## InAlGaAs3 (C2221)
DFT (PBEsol) results
mass density: 4.938 g/cm³
mean nearest-neighbour distance: 2.490 angstrom
unit-cell parameter a: 5.796 angstrom
unit-cell parameter b: 17.46 angstrom
c: 5.798 angstrom
average distance from Ga to its 4 nearest neighbors: 2.469 angstrom